{"formula": "nickelphosphide (trinickel phosphide)", "xc": "r²SCAN", "bare intraband plasma frequency ħω_p [eV]": 2.69, "lowest of the three principal unscreened plasma energies [eV]": 2.17, "lowest plasmon energy ħω_pl [eV]": 21.23, "Q_LSP (−ε′/ε″) at 633 nm": 0.07, "αs (opaque sample) [%]": 43, "light transmittance τv of a 10 nm layer [%]": 26}
{"formula": "Ti2CoPdCu2Al2", "sg": "P-4m2, #115", "xc": "r²SCAN", "shear elastic modulus [GPa]": 69.5, "Young's modulus E [GPa]": 182, "lateral contraction ratio ν": 0.31, "calculated density [g/cm³]": 6.75, "bulk modulus of elasticity [GPa]": 158, "A^U": 1.6}
{"formula": "Sc2PoS2", "sg": "Immm, #71", "xc": "r2SCAN+rVV10 shifted to the HSE06 gap", "n (E ∥ a, λ = 589 nm)": 5.19, "index of refraction along b at a wavelength of 589 nm": 3.19, "c-axis refractive index at 589 nm": 3.59}
{"formula": "Tl3YBi2S6", "sg": "C2/m, #12", "xc": "r2SCAN+rVV10", "ΔEf [eV atom⁻¹]": -0.91}
{"formula": "Rb3Ca2USe6", "sg": "C2/m, #12", "xc": "r2SCAN+rVV10", "CBM effective mass [mₑ]": 7.00}
{"formula": "Nb2Ni2GeSi", "sg": "Pmc2_1, #26", "xc": "r²SCAN", "bulk modulus B [GPa]": 212}
{"formula": "Pd2PtBi", "sg": "P4/mmm", "xc": "r²SCAN", "Fermi-level DOS projected onto Pd 4d orbitals (per eV per Pd atom)": 0.69, "Fermi-level DOS projected onto Pt 5d orbitals (per eV per Pt atom)": 0.61, "Fermi-level DOS projected onto Bi 6s orbitals (per eV per Bi atom)": 0.11, "Fermi-level DOS projected onto Bi 6p orbitals (per eV per Bi atom)": 0.86}
{"formula": "NH4CuPO4·H2O", "sg": "Pmn21", "xc": "r2SCAN+rVV10 shifted to the HSE06 gap", "n (E ∥ a, λ = 589 nm)": 1.73, "index of refraction along b at a wavelength of 589 nm": 1.62, "c-axis refractive index at 589 nm": 1.66}
{"formula": "KPbVBr6", "sg": "P-31c", "xc": "HSE", "calculated band-gap energy [eV]": 2.25}
{"formula": "Y5Ge2Bi2", "sg": "Cmce, #64", "xc": "r2SCAN+rVV10", "Ge-site Vzz [×10²¹ V/m²]": 4.10, "(Vxx − Vyy)/Vzz at the Ge site": 0.15, "magnitude of CQ(Ge) [MHz]": 19.4, "highest Ge NQR frequency [MHz]": 3.23, "Bi-site Vzz [×10²¹ V/m²]": -10.5, "(Vxx − Vyy)/Vzz at the Bi site": 0.77}
{"formula": "Nb7Mo5", "sg": "Cmmm, #65", "xc": "r²SCAN", "C44 [GPa]": 47.8, "C55 [GPa]": 49.6, "C66 [GPa]": 45.8}
{"formula": "Fr2KYbCl6", "sg": "Fm-3m, #225", "xc": "r2SCAN+rVV10", "site-resolved magnetic moment (Yb) [μB]": 0.90}
{"formula": "Zr2BiS", "sg": "R3m", "xc": "r²SCAN", "average Bader volume per Zr atom [Å3]": 15.7, "average Bader volume per Bi atom [Å3]": 33.1, "average Bader volume per S atom [Å3]": 22.1}
{"formula": "RaO", "sg": "Fm-3m", "xc": "r²SCAN", "CBM effective mass [mₑ]": 0.50}
{"formula": "V2CuAl", "sg": "P2_1/m, #11", "xc": "r²SCAN", "interband part of Im ε(ω) at a photon energy of 3 eV": 23, "interband part of Im ε(ω) at a photon energy of 5 eV": 8.5}
{"formula": "silver chromium diselenide", "sg": "R3m, #160", "xc": "r²SCAN", "ΔEf [eV atom⁻¹]": -0.58}
{"formula": "Hf3Ir2CuAl3", "sg": "P-62m, #189", "xc": "r²SCAN", "Al 3p PDOS per atom integrated over occupied states": 2.4, "DOS-weighted average of E − EF over occupied Al 3p states [eV]": -3.50}
{"formula": "SrGaSi", "sg": "P6_3/mmc, #194", "xc": "r²SCAN", "worst-axis resistivity scaling figure of merit ρ0 × λ [×10⁻¹⁶ Ω m²]": 36.5}
{"formula": "SrCu2GeS4", "sg": "I-42m, #121", "xc": "r²SCAN", "S-site Vzz [×10²¹ V/m²]": 12.2, "(Vxx − Vyy)/Vzz at the S site": 0.71, "magnitude of CQ(S) [MHz]": 20.5, "highest S NQR frequency [MHz]": 11.1}
{"formula": "La2PtSi2", "sg": "C2/m, #12", "xc": "r²SCAN", "worst-axis resistivity scaling figure of merit ρ0 × λ [×10⁻¹⁶ Ω m²]": 61.1}
{"formula": "La2Ni", "sg": "P-62m, #189", "xc": "r²SCAN", "La 5d PDOS per atom integrated over occupied states": 2.4, "DOS-weighted average of E − EF over occupied La 5d states [eV]": -1.51, "La 4f PDOS per atom integrated over occupied states": 0.2, "DOS-weighted average of E − EF over occupied La 4f states [eV]": -1.38, "Ni 3d PDOS per atom integrated over occupied states": 8.8, "DOS-weighted average of E − EF over occupied Ni 3d states [eV]": -1.93}
{"formula": "Tm5Zr3Ni16As12", "sg": "P-62m, #189", "xc": "r²SCAN", "Fermi-level DOS projected onto Tm 5d orbitals (per eV per Tm atom)": 0.31, "Fermi-level DOS projected onto Zr 4d orbitals (per eV per Zr atom)": 0.68, "Fermi-level DOS projected onto Ni 3d orbitals (per eV per Ni atom)": 0.63, "Fermi-level DOS projected onto As 4s orbitals (per eV per As atom)": 0.014, "Fermi-level DOS projected onto As 4p orbitals (per eV per As atom)": 0.26}
{"formula": "NiInTiS3", "sg": "P2_1/m, #11", "xc": "r²SCAN", "worst-axis resistivity scaling figure of merit ρ0 × λ [×10⁻¹⁶ Ω m²]": 153}
{"formula": "Tb4Mg3Co2", "sg": "P2/m, #10", "xc": "r²SCAN", "Tb 5d PDOS per atom integrated over occupied states": 2.5, "DOS-weighted average of E − EF over occupied Tb 5d states [eV]": -1.53, "Co 3d PDOS per atom integrated over occupied states": 7.9, "DOS-weighted average of E − EF over occupied Co 3d states [eV]": -1.93}
{"formula": "SmTbO2Br2", "sg": "P4mm, #99", "xc": "HSE", "remark": "4f levels left out", "calculated direct band gap [eV]": 5.54}
{"formula": "Sc2Ni2Ga", "sg": "Cmmm, #65", "xc": "r²SCAN", "interband part of Im ε(ω) at a photon energy of 0.5 eV": 59, "interband part of Im ε(ω) at a photon energy of 0.75 eV": 43, "interband part of Im ε(ω) at a photon energy of 1 eV": 28, "interband part of Im ε(ω) at a photon energy of 1.25 eV": 24, "interband part of Im ε(ω) at a photon energy of 1.5 eV": 27, "interband part of Im ε(ω) at a photon energy of 2 eV": 16}
{"formula": "La4Sb2AsN2", "sg": "C2/m, #12", "xc": "r2SCAN+rVV10", "bulk modulus B [GPa]": 41}
{"formula": "Tl2MnScO6", "sg": "P1, #1", "xc": "r²SCAN", "Tl 6s PDOS per atom integrated over occupied states": 0.8, "occupied Tl 6s band center relative to the valence band maximum [eV]": -6.48, "Tl 6p PDOS per atom integrated over occupied states": 0.7, "occupied Tl 6p band center relative to the valence band maximum [eV]": -4.19, "Mn 3d PDOS per atom integrated over occupied states": 4.9, "occupied Mn 3d band center relative to the valence band maximum [eV]": -3.13}
{"formula": "BiCrS2", "sg": "P2/c, #13", "xc": "r²SCAN", "average Bader volume per Bi atom [Å3]": 31.1, "average Bader volume per Cr atom [Å3]": 9.6, "average Bader volume per S atom [Å3]": 23.7}
{"formula": "Ca2Ag3In5", "sg": "Cmc2_1, #36", "xc": "r²SCAN", "Fermi-level DOS projected onto Ca 3d orbitals (per eV per Ca atom)": 0.35, "Fermi-level DOS projected onto Ag 4d orbitals (per eV per Ag atom)": 0.045, "Fermi-level DOS projected onto In 5s orbitals (per eV per In atom)": 0.066, "Fermi-level DOS projected onto In 5p orbitals (per eV per In atom)": 0.41}
{"formula": "MgIn5Ga2", "sg": "I4/mmm, #139", "xc": "r²SCAN", "remark": "elastically unstable", "calculated density [g/cm³]": 6.43}
{"formula": "Sc2HfN2", "sg": "R-3m, #166", "xc": "r²SCAN", "Sc-site Vzz [×10²¹ V/m²]": -0.51, "(Vxx − Vyy)/Vzz at the Sc site": 0.00, "magnitude of CQ(Sc) [MHz]": 2.71, "highest Sc NQR frequency [MHz]": 0.580, "Hf-site Vzz [×10²¹ V/m²]": 1.15, "(Vxx − Vyy)/Vzz at the Hf site": 0.00}